When CsTa₂WTeSe₃S₂ (space group Pmm2) is calculated with r²SCAN, the K_0 is 29 GPa.

When Cu5O5N (space group P-1) is calculated with r²SCAN+U+rVV10, the K_0 is 67 GPa.

When trirutile Al₂TeO₆ is calculated with r²SCAN, the K_0 is 228 GPa.

We ran r²SCAN on Ti₃Fe₃AlSb₃ (space group Imm2) and found that its K_0 is 153 GPa.

When Sr4Zr3Ti3O16 (space group C2) is calculated with r²SCAN, the K_0 is 158 GPa.

When CaMgBiI (space group R3̄m) is calculated with r²SCAN+rVV10, the K_0 is 23 GPa.

We ran r²SCAN+D4 on HfTe₄ (space group P2₁/m) and found that its K_0 is 21 GPa.

We ran r²SCAN on La₁₀Os₇Ir₃Si₁₀ (space group P2₁) and found that its K_0 is 103 GPa.

We ran r²SCAN+rVV10 on PtTe₄ (space group P2/m) and found that its K_0 is 42 GPa.

We ran r²SCAN on double perovskite Ca₂LuSbO₆ and found that its K_0 is 155 GPa.

When Pb₁₅Zr₁₆O₄₅(TeO₃) (space group P1) is calculated with r²SCAN, the K_0 is 94 GPa.

We ran r²SCAN on Mg₂₅Al₂O₂₈ (space group C2/m) and found that its K_0 is 167 GPa.